Calculated properties

gas-phase dissociative ionization e⁻ + MgCpPh → MgCp⁺ + Ph + 2 e⁻ by r²SCAN-D4//ωB97X-D3(BJ) (remark: not checked against measurements) → minimum energy thermochemically required for the reaction at 0 K 9.47 eV
rearranged configuration of F- and NH-bearing amorphous Si₃N₄, one impact of a neutral 50 eV Ar atom, polar angle 30° from the surface normal, flight line 1.59 Å from H 1.0 Å down from the top and 1.66 Å from N 1.8 Å down from the top, slab temperature 0 K, depth = distance below the highest host atom, negative if above by r²SCAN molecular dynamics (remark: one trajectory, not a mean; a learned potential made the glass) → substrate kinetic energy Ek at 0.8 fs 0.00 eV, substrate kinetic energy Ek at 5 fs 0.00 eV, substrate kinetic energy Ek at 9.2 fs 0.01 eV, substrate kinetic energy Ek at 13.4 fs 0.17 eV, substrate kinetic energy Ek at 17.8 fs 1.06 eV, substrate kinetic energy Ek at 22.4 fs 2.84 eV
cubic diamond (carbon), substitutional B neighboring substitutional Si, +1 charge state, C_3v configuration by HSE06 at r²SCAN's lattice → mean separation of the defect's boron atom from 3 neighbouring carbon atoms 1.526 Å
free-standing Hf₀.₅Zr₀.₅O₂ slab (parent phase: monoclinic P21/c, orientation: (1̄11), cation layers: 6), Hf and Zr in alternate planes, with 2 H2O taken up on each face, doped with 1 Ti for Hf per 44 Å² cell, dopants in the second cation layer at the face with the higher vacuum level before doping by one-shot HSE06 on r²SCAN+rVV10 orbitals and geometries (remark: not checked against measurements) → E_sol (from rutile TiO₂, releasing m-HfO₂) 0.416 eV per Ti
aqueous conversion of [Ta(C2H2O3)(OH)4]⁻ (distorted octahedral, singlet, ligand bound by 1 alcohol O and 1 carboxyl O) to [TaO(C2H2O3)(OH)2]⁻ (square pyramidal, singlet, ligand bound by 1 alcohol O and 1 carboxyl O), balanced by liquid water; ligand, in any protonation state: glycolate by PBE0-D3(BJ)/SMD//B3LYP-D4 with no outer waters (remark: not checked against measurements) → standard Gibbs free energy change at 25 °C 3.3 kJ/mol
a parallel bilayer of CdBr2 in AbC BcA stacking, sites lettered from the bottom, anions in capitals by rev-vdW-DF2 (remark: not checked against measurements) → valence band maximum with respect to the top-surface vacuum level -7.317 eV, energy of the conduction band bottom with the top-side vacuum level set to zero -4.408 eV
aqueous cleavage of the Si-O bond of Si(OH)-O at a bridgehead of the cage Si(OSiH2O)3SiH (a cluster model of SiO2) by water (helped by H3PO4), microsolvated by 3 extra waters, 1 mol/L etchant, associative route, not the most favorable path found by r²SCAN-D4/SMD//B3LYP-D4 (remark: this method missed its lab check) → Δ‡G at 25 °C (greatest increase from the reactants or any preceding local minimum) 79.3 kJ/mol
clean Si₀.₅Ge₀.₅(100)-p(2×2) with buckled dimers, C atom (in C2H5; bonded to 3 H and C) of reacted GaEt3 (split into C4H10Ga (on Ge) and C2H5 (on Si)), θ = 0.82 nm⁻² by r²SCAN on r²SCAN+rVV10 geometries (remark: one random arrangement of the alloy; other products may be lower) → ground-state Bader charge of C 0.00 e, Bader charge of C with the core hole (hole charge included) -1.12 e, screening electrons gained by the adsorbate with the core hole (Bader count, which overstates charge transfer) 0.15
amorphous indium gallium oxide with an atomic In:Ga ratio of 2:1, O atom (neighbours Ga at 1.80 Å (which has 4 O), Ga at 1.85 Å (4 O), In at 2.24 Å (6 O); 1.92 Å from the defect) at an O vacancy (charge +2; the missing O was bonded to 3 Ga; nearest metals Ga at 2.2 Å, Ga at 2.5 Å, Ga at 2.6 Å, Ga at 2.8 Å and Ga at 3.1 Å), 1 eV broadening, energies calibrated against the measured ZnO peak by r²SCAN with a full core hole (remark: such values missed their lab check; a learned potential made the glass; the structure isn't a minimum in HSE06) → rising-edge energy at 0.25 Mb in the O K-edge absorption spectrum 532.31 eV, O K-edge XAS centroid (528–548 eV) 538.93 eV, position of the 1st of 3 absorption peaks at the O K edge 533.9 eV, E_peak (O K-edge XAS, 2nd of 3 peaks) 538.1 eV, O K-edge XAS peak energy E_peak (3rd of 3) 546.5 eV
titanium carbide (TiC) (Fm3̄m), Ga diffusion via vacancies, C-site substitutional–vacancy pair, vacancy also on the C site by optB86b-vdW on r²SCAN geometries (remark: not checked against measurements; activation energies built on it missed their lab check) → 3D migration barrier 2.71 eV, energy of the highest solute–vacancy exchange transition state above the lowest-energy solute–vacancy pair 1.75 eV
germanium (Ge) (Fd3̄m), interstitial O at the coherent twin boundary on (111), charge state 0, relative to its most stable bulk site by HSE06 on r²SCAN geometries (VASP) (remark: not checked against measurements) → E_site at d = 0.0 Å from the fault center (next to 2 Ge) -0.096 eV
SiO2 on Si3N4, Si dangling bond (backed by two N and one O) with As in place of the Si (charge 0; 0.4 Å into the amorphous Si3N4 from the interface; nearest its centre are As at 0.0 Å, O at 1.8 Å and N at 1.8 Å) in a stack by PBEsol on HSE06 geometries (remark: atoms' shifts narrowly missed their lab check; one small model of the interface) → defect-induced O 1s core-level binding-energy shift without final-state effects, for an individual atom 1.8 Å from the defect centre 0.00 eV, defect-induced N 1s core-level binding-energy shift without final-state effects, for an individual atom 1.8 Å from the defect centre 0.35 eV, defect-induced N 1s core-level binding-energy shift without final-state effects, for an individual atom 2.0 Å from the defect centre 0.06 eV, defect-induced Si 2p core-level binding-energy shift without final-state effects, for an individual atom 2.6 Å from the defect centre -0.14 eV, defect-induced Si 2p core-level binding-energy shift without final-state effects, for an individual atom 2.9 Å from the defect centre -0.09 eV, defect-induced Si 2p core-level binding-energy shift without final-state effects, for an individual atom 3.0 Å from the defect centre -0.08 eV
gas-phase insertion Ti(CH3)2Cp2 + SiF2 → Ti(SiF2CH3)(CH3)Cp2 by PBE0-D3(BJ)//ωB97X-D3(BJ) (remark: the same calculation in ωB97M-V missed its lab check on transition metals' reaction enthalpies) → molar reaction enthalpy ΔrH at T = 298 K -236.6 kJ/mol
diffusion of the Si self-interstitial along the (103)[010] symmetric tilt grain boundary in C11b MoSi2 by RPBE (remark: not checked against measurements) → segregation energy of the defect from the MoSi₂ lattice interior (negative = trapped at the boundary) -0.28 eV
Al(N(CH₃)₂)F₂/Ni₂Al₃(101̄1) (Al-terminated) by r²SCAN+rVV10//rev-vdW-DF2 (remark: the same calculation in rev-vdW-DF2 missed its lab check on binding energies) → harmonic free energy of adsorption at 10 Pa and 200 °C -1.71 eV, harmonic free energy of adsorption at 10 Pa and 300 °C -1.42 eV, harmonic free energy of adsorption at 10 Pa and 400 °C -1.14 eV
GeSi3 (P-4m2), interstitial F, an ordered alloy by DD-RSH-CAM (remark: a lower state may be missing; this method missed its lab check) → E_CBM - E(+/−) 0.21 eV
planar-constrained hexagonal h-AlN with 8.33% of the cations replaced by Be and 8.33% by Si, no applied stress, one SQS realization with cell contents Al₄₀Be₄Si₄N₄₈ by DFT-LDA (remark: not checked against measurements) → lattice parameter a 3.226 Å, unit-cell parameter c 4.125 Å
HCOOH on EtCp-precovered Mo(110) (2.3 EtCp/nm²), A = 1.75 nm² by rev-vdW-DF2 → minimum bond length from adsorbed-species oxygen to surface molybdenum 2.09 Å, minimum bond length from adsorbed-species carbon to surface molybdenum 2.43 Å, longest O–C bond in the adsorbed species 1.48 Å, C–H bond distance in the adsorbate 1.11 Å, O–H bond distance in the adsorbate 0.98 Å
Ge4SeS3 (P-1), interstitial Ni, an ordered alloy by HSE (remark: a lower state may be missing; a further charge may be stable; this method missed its lab check) → upper limit of the stable charge-state range 2 e
Mg_6 cluster on uncovered β-Mo₂N(001), not reacted with the substrate by GGA-PBEsol (remark: the same calculation in r2SCAN+rVV10 missed its lab check; a larger cell may hold a lower, longer shape) → heaped or upright form energy, taken relative to the flat-lying form 1.18 eV
amorphous indium gallium zinc oxide with an atomic ratio of In:Ga:Zn = 1:4:1, Ga atom (bonded to 4 O; 3.55 Å from the defect) at an O vacancy (charge 0; the missing O was bonded to 1 In, 2 Ga and 1 Zn; nearest metals Ga at 1.5 Å, Zn at 1.7 Å, Ga at 2.3 Å, In at 2.3 Å and Ga at 3.5 Å) by LAK on r²SCAN geometries (remark: such values missed their lab check; a learned potential made the glass) → C_Q (e²qQ/h) of ⁷¹Ga 13.3 MHz
the aqueous cleavage of the Si-O bond of Si(OH)3-OH by water (helped by NH4⁺), 3 further explicit waters, etchant at 1 mol/L, an alternative to the lowest path found, associative path by ωB97M-V/C-PCM//B3LYP-D4 (remark: this method missed its lab check) → Δ‡G at 25 °C (greatest increase from the reactants or any preceding local minimum) 101.4 kJ/mol
Ia-3 phase of In₂O₃ with iodine incorporated at 1.04% of its oxygen sites (4.8×10²⁰ dopants per cm³), regularly spaced neutral dopants, constrained to the pristine r2SCAN cell, no SO coupling by r²SCAN (remark: the same calculation in HSE06 missed its lab check) → computed bandgap shift upon doping, measured between the host-like band edges 0.026 eV
monoclinic gallium oxide, Ca at the Ga position neighboring Cl at the O position, charge +1, spin 1/2, on the O site with 3 Ga at a mean 1.91 Å and the Ga site with 6 O at a mean 2.00 Å, about C1 symmetry, nucleus: Cl with 2 Ga at 2.24 to 2.41 Å and 1 Ca at 2.55 Å, part of the defect, 3.39 Å from the atom with the most spin by DD-PBE0 on HSE06 geometries (remark: the isotropic part lacks core polarization) → isotropic hyperfine parameter A_iso of chlorine-35 -0.35 MHz, anisotropic ³⁵Cl hyperfine parameter b (A∥ = a + 2b) 0.21 MHz